Computed values

When Sc2(CN2)3 (scandium carbodiimide) (#167) (temperature: 300) is calculated with Boltzmann equation in r2SCAN, the average lattice thermal conductivity at 300 K (r2SCAN) is 4.8 W/(m K), the lattice contribution to the thermal conductivity along the least conducting axis at 300 K, calculated by solving the BTE with the r²SCAN functional is 4.11 W/(m K), the anisotropy factor κ_lat(max)/κ_lat(min) at T = 300 K from the BTE with the r2SCAN meta-GGA is 1.53, the r2SCAN Boltzmann-equation mean phonon linewidth relative to frequency at 300 K is 2.14 % and the wave-like tunneling fraction of the lattice thermal conductivity at 300 K from the Boltzmann transport equation with r2SCAN is 9.92 %.
When PaBO4 (#141) (temperature: 300) is calculated with Boltzmann equation in r2SCAN, the average lattice thermal conductivity at 300 K (r2SCAN) is 12.5 W/(m K), the lattice contribution to the thermal conductivity along the least conducting axis at 300 K, calculated by solving the BTE with the r²SCAN functional is 11.19 W/(m K), the anisotropy factor κ_lat(max)/κ_lat(min) at T = 300 K from the BTE with the r2SCAN meta-GGA is 1.34, the r2SCAN Boltzmann-equation mean phonon linewidth relative to frequency at 300 K is 1.15 % and the wave-like tunneling fraction of the lattice thermal conductivity at 300 K from the Boltzmann transport equation with r2SCAN is 3.06 %.
We ran Boltzmann equation in r2SCAN on Be2B2O5 (#4) (temperature: 300) and found that its average lattice thermal conductivity at 300 K (r2SCAN) is 74.3 W/(m K), its lattice contribution to the thermal conductivity along the least conducting axis at 300 K, calculated by solving the BTE with the r²SCAN functional is 60.41 W/(m K), its anisotropy factor κ_lat(max)/κ_lat(min) at T = 300 K from the BTE with the r2SCAN meta-GGA is 1.62, its r2SCAN Boltzmann-equation mean phonon linewidth relative to frequency at 300 K is 0.31 % and its wave-like tunneling fraction of the lattice thermal conductivity at 300 K from the Boltzmann transport equation with r2SCAN is 0.39 %.
When Y4O4S3 (#38) (temperature: 300) is calculated with Boltzmann equation in r2SCAN, the average lattice thermal conductivity at 300 K (r2SCAN) is 7 W/(m K), the lattice contribution to the thermal conductivity along the least conducting axis at 300 K, calculated by solving the BTE with the r²SCAN functional is 3.83 W/(m K), the anisotropy factor κ_lat(max)/κ_lat(min) at T = 300 K from the BTE with the r2SCAN meta-GGA is 2.50, the r2SCAN Boltzmann-equation mean phonon linewidth relative to frequency at 300 K is 1.43 % and the wave-like tunneling fraction of the lattice thermal conductivity at 300 K from the Boltzmann transport equation with r2SCAN is 3.75 %.
We ran Boltzmann equation in r2SCAN on Al2O3 (alumina) (#148) (temperature: 300) and found that its average lattice thermal conductivity at 300 K (r2SCAN) is 12.0 W/(m K), its lattice contribution to the thermal conductivity along the least conducting axis at 300 K, calculated by solving the BTE with the r²SCAN functional is 11.55 W/(m K), its anisotropy factor κ_lat(max)/κ_lat(min) at T = 300 K from the BTE with the r2SCAN meta-GGA is 1.06, its r2SCAN Boltzmann-equation mean phonon linewidth relative to frequency at 300 K is 1.83 % and its wave-like tunneling fraction of the lattice thermal conductivity at 300 K from the Boltzmann transport equation with r2SCAN is 11.37 %. Measurements on Al2O3 (phase not stated) find a thermal conductivity of 30 W/(m K) (298 K, bulk).
When RbMoSbO6 (Ima2) (temperature: 300) is calculated with Boltzmann equation in r2SCAN, the average lattice thermal conductivity at 300 K (r2SCAN) is 1.95 W/(m K), the lattice contribution to the thermal conductivity along the least conducting axis at 300 K, calculated by solving the BTE with the r²SCAN functional is 1.70 W/(m K), the anisotropy factor κ_lat(max)/κ_lat(min) at T = 300 K from the BTE with the r2SCAN meta-GGA is 1.36, the mean fractional phonon linewidth ⟨Γ/ω⟩ at T = 300 K from r²SCAN is 2.8 % and the wave-like tunneling fraction of the lattice thermal conductivity at 300 K from the Boltzmann transport equation with r2SCAN is 22.00 %.
We ran Boltzmann equation in r2SCAN on Bi4AlGaCs4 (#62) (temperature: 300) and found that its average lattice thermal conductivity at 300 K (r2SCAN) is 0.23 W/(m K), its lattice contribution to the thermal conductivity along the least conducting axis at 300 K, calculated by solving the BTE with the r²SCAN functional is 0.19 W/(m K), its anisotropy factor κ_lat(max)/κ_lat(min) at T = 300 K from the BTE with the r2SCAN meta-GGA is 1.31, its r2SCAN Boltzmann-equation mean phonon linewidth relative to frequency at 300 K is 3.66 % and its wave-like tunneling fraction of the lattice thermal conductivity at 300 K from the Boltzmann transport equation with r2SCAN is 27.52 %.
When pyrochlore gadolinium stannate (temperature: 300) is calculated with Boltzmann equation in r2SCAN (remark: without scattering by spins), the average lattice thermal conductivity at 300 K (r2SCAN) is 4.4 W/(m K), the lattice contribution to the thermal conductivity along the least conducting axis at 300 K, calculated by solving the BTE with the r²SCAN functional is 4.44 W/(m K) and the anisotropy factor κ_lat(max)/κ_lat(min) at T = 300 K from the BTE with the r2SCAN meta-GGA is 1.00.
When RaSiO3 (#2) (temperature: 300) is calculated with Boltzmann equation in r2SCAN, the average lattice thermal conductivity at 300 K (r2SCAN) is 0.77 W/(m K), the lattice contribution to the thermal conductivity along the least conducting axis at 300 K, calculated by solving the BTE with the r²SCAN functional is 0.64 W/(m K), the anisotropy factor κ_lat(max)/κ_lat(min) at T = 300 K from the BTE with the r2SCAN meta-GGA is 1.48, the r2SCAN Boltzmann-equation mean phonon linewidth relative to frequency at 300 K is 3.42 % and the wave-like tunneling fraction of the lattice thermal conductivity at 300 K from the Boltzmann transport equation with r2SCAN is 29.17 %.
We ran Boltzmann equation in r2SCAN on Cr3MoO6 (R3) (temperature: 300) (remark: without scattering by spins) and found that its average lattice thermal conductivity at 300 K (r2SCAN) is 26.2 W/(m K), its lattice contribution to the thermal conductivity along the least conducting axis at 300 K, calculated by solving the BTE with the r²SCAN functional is 24.04 W/(m K) and its anisotropy factor κ_lat(max)/κ_lat(min) at T = 300 K from the BTE with the r2SCAN meta-GGA is 1.27.
When Zn3BeTe4 (P-43m) (temperature: 300) is calculated with Boltzmann equation in r2SCAN, the average lattice thermal conductivity at 300 K (r2SCAN) is 15.4 W/(m K), the lattice contribution to the thermal conductivity along the least conducting axis at 300 K, calculated by solving the BTE with the r²SCAN functional is 15.35 W/(m K), the anisotropy factor κ_lat(max)/κ_lat(min) at T = 300 K from the BTE with the r2SCAN meta-GGA is 1.00, the r2SCAN Boltzmann-equation mean phonon linewidth relative to frequency at 300 K is 0.65 % and the wave-like tunneling fraction of the lattice thermal conductivity at 300 K from the Boltzmann transport equation with r2SCAN is 0.87 %.
We ran Boltzmann equation in r2SCAN on MnGe3O8 (#71) (temperature: 300) (remark: without scattering by spins) and found that its average lattice thermal conductivity at 300 K (r2SCAN) is 39.3 W/(m K), its lattice contribution to the thermal conductivity along the least conducting axis at 300 K, calculated by solving the BTE with the r²SCAN functional is 32.14 W/(m K) and its anisotropy factor κ_lat(max)/κ_lat(min) at T = 300 K from the BTE with the r2SCAN meta-GGA is 1.58.
When ordered Ga0.75Al1.25O3 (#6) (temperature: 300) is calculated with Boltzmann equation in r2SCAN, the average lattice thermal conductivity at 300 K (r2SCAN) is 21.9 W/(m K), the lattice contribution to the thermal conductivity along the least conducting axis at 300 K, calculated by solving the BTE with the r²SCAN functional is 13.96 W/(m K), the anisotropy factor κ_lat(max)/κ_lat(min) at T = 300 K from the BTE with the r2SCAN meta-GGA is 2.37, the r2SCAN Boltzmann-equation mean phonon linewidth relative to frequency at 300 K is 0.86 % and the wave-like tunneling fraction of the lattice thermal conductivity at 300 K from the Boltzmann transport equation with r2SCAN is 2.15 %.
When AuCs3Si4 (#59) (temperature: 300) is calculated with Boltzmann equation in r2SCAN, the average lattice thermal conductivity at 300 K (r2SCAN) is 0.50 W/(m K), the lattice contribution to the thermal conductivity along the least conducting axis at 300 K, calculated by solving the BTE with the r²SCAN functional is 0.35 W/(m K), the anisotropy factor κ_lat(max)/κ_lat(min) at T = 300 K from the BTE with the r2SCAN meta-GGA is 1.96, the r2SCAN Boltzmann-equation mean phonon linewidth relative to frequency at 300 K is 5.06 % and the wave-like tunneling fraction of the lattice thermal conductivity at 300 K from the Boltzmann transport equation with r2SCAN is 13.23 %.
When Sm3O7As (#14) (temperature: 300) is calculated with Boltzmann equation in r2SCAN, the average lattice thermal conductivity at 300 K (r2SCAN) is 2.87 W/(m K), the lattice contribution to the thermal conductivity along the least conducting axis at 300 K, calculated by solving the BTE with the r²SCAN functional is 2.54 W/(m K), the anisotropy factor κ_lat(max)/κ_lat(min) at T = 300 K from the BTE with the r2SCAN meta-GGA is 1.36, the mean fractional phonon linewidth ⟨Γ/ω⟩ at T = 300 K from r²SCAN is 2.1 % and the wave-like tunneling fraction of the lattice thermal conductivity at 300 K from the Boltzmann transport equation with r2SCAN is 14.85 %.
When Pd6CeO8 (#225) (temperature: 300) is calculated with Boltzmann equation in r2SCAN, the average lattice thermal conductivity at 300 K (r2SCAN) is 34.2 W/(m K), the lattice contribution to the thermal conductivity along the least conducting axis at 300 K, calculated by solving the BTE with the r²SCAN functional is 34.15 W/(m K), the anisotropy factor κ_lat(max)/κ_lat(min) at T = 300 K from the BTE with the r2SCAN meta-GGA is 1.00, the r2SCAN Boltzmann-equation mean phonon linewidth relative to frequency at 300 K is 0.27 % and the wave-like tunneling fraction of the lattice thermal conductivity at 300 K from the Boltzmann transport equation with r2SCAN is 0.82 %.
When Be2GeO4 (#7) (temperature: 300) is calculated with Boltzmann equation in r2SCAN, the average lattice thermal conductivity at 300 K (r2SCAN) is 51.5 W/(m K), the lattice contribution to the thermal conductivity along the least conducting axis at 300 K, calculated by solving the BTE with the r²SCAN functional is 42.76 W/(m K), the anisotropy factor κ_lat(max)/κ_lat(min) at T = 300 K from the BTE with the r2SCAN meta-GGA is 1.41, the r2SCAN Boltzmann-equation mean phonon linewidth relative to frequency at 300 K is 0.40 % and the wave-like tunneling fraction of the lattice thermal conductivity at 300 K from the Boltzmann transport equation with r2SCAN is 0.00 %.
When NbPO2N2 (#109) (temperature: 300) is calculated with Boltzmann equation in r2SCAN, the average lattice thermal conductivity at 300 K (r2SCAN) is 20.1 W/(m K), the lattice contribution to the thermal conductivity along the least conducting axis at 300 K, calculated by solving the BTE with the r²SCAN functional is 18.52 W/(m K), the anisotropy factor κ_lat(max)/κ_lat(min) at T = 300 K from the BTE with the r2SCAN meta-GGA is 1.26, the r2SCAN Boltzmann-equation mean phonon linewidth relative to frequency at 300 K is 0.77 % and the wave-like tunneling fraction of the lattice thermal conductivity at 300 K from the Boltzmann transport equation with r2SCAN is 1.69 %.
When calcite-type gallium borate (#167) (temperature: 300) is calculated with Boltzmann equation in r2SCAN, the average lattice thermal conductivity at 300 K (r2SCAN) is 17.1 W/(m K), the lattice contribution to the thermal conductivity along the least conducting axis at 300 K, calculated by solving the BTE with the r²SCAN functional is 16.91 W/(m K), the anisotropy factor κ_lat(max)/κ_lat(min) at T = 300 K from the BTE with the r2SCAN meta-GGA is 1.03, the r2SCAN Boltzmann-equation mean phonon linewidth relative to frequency at 300 K is 1.09 % and the wave-like tunneling fraction of the lattice thermal conductivity at 300 K from the Boltzmann transport equation with r2SCAN is 2.10 %.
We ran Boltzmann equation in r2SCAN on SiB4O8 (#32) (temperature: 300) and found that its average lattice thermal conductivity at 300 K (r2SCAN) is 49.9 W/(m K), its lattice contribution to the thermal conductivity along the least conducting axis at 300 K, calculated by solving the BTE with the r²SCAN functional is 46.85 W/(m K), its anisotropy factor κ_lat(max)/κ_lat(min) at T = 300 K from the BTE with the r2SCAN meta-GGA is 1.14, its r2SCAN Boltzmann-equation mean phonon linewidth relative to frequency at 300 K is 0.41 % and its wave-like tunneling fraction of the lattice thermal conductivity at 300 K from the Boltzmann transport equation with r2SCAN is 0.93 %.
We ran Boltzmann equation in r2SCAN on Ru2CaH6 (#62) (temperature: 300) and found that its average lattice thermal conductivity at 300 K (r2SCAN) is 4.42 W/(m K), its lattice contribution to the thermal conductivity along the least conducting axis at 300 K, calculated by solving the BTE with the r²SCAN functional is 3.97 W/(m K), its anisotropy factor κ_lat(max)/κ_lat(min) at T = 300 K from the BTE with the r2SCAN meta-GGA is 1.31 and its mean fractional phonon linewidth ⟨Γ/ω⟩ at T = 300 K from r²SCAN is 4.8 %.
When CuIn4Se6 (P1) (temperature: 300) is calculated with Boltzmann equation in r2SCAN, the average lattice thermal conductivity at 300 K (r2SCAN) is 0.78 W/(m K), the lattice contribution to the thermal conductivity along the least conducting axis at 300 K, calculated by solving the BTE with the r²SCAN functional is 0.64 W/(m K), the anisotropy factor κ_lat(max)/κ_lat(min) at T = 300 K from the BTE with the r2SCAN meta-GGA is 1.35, the r2SCAN Boltzmann-equation mean phonon linewidth relative to frequency at 300 K is 2.99 % and the wave-like tunneling fraction of the lattice thermal conductivity at 300 K from the Boltzmann transport equation with r2SCAN is 17.52 %.
We ran Boltzmann equation in r2SCAN on GaCr4 (#166) (temperature: 300) (remark: without scattering by spins) and found that its average lattice thermal conductivity at 300 K (r2SCAN) is 24.0 W/(m K), its lattice contribution to the thermal conductivity along the least conducting axis at 300 K, calculated by solving the BTE with the r²SCAN functional is 23.36 W/(m K) and its anisotropy factor κ_lat(max)/κ_lat(min) at T = 300 K from the BTE with the r2SCAN meta-GGA is 1.04.
When Al6Mg5O14 (#2) (temperature: 300) is calculated with Boltzmann equation in r2SCAN, the average lattice thermal conductivity at 300 K (r2SCAN) is 11.8 W/(m K), the lattice contribution to the thermal conductivity along the least conducting axis at 300 K, calculated by solving the BTE with the r²SCAN functional is 10.80 W/(m K), the anisotropy factor κ_lat(max)/κ_lat(min) at T = 300 K from the BTE with the r2SCAN meta-GGA is 1.19, the r2SCAN Boltzmann-equation mean phonon linewidth relative to frequency at 300 K is 1.25 % and the wave-like tunneling fraction of the lattice thermal conductivity at 300 K from the Boltzmann transport equation with r2SCAN is 10.65 %.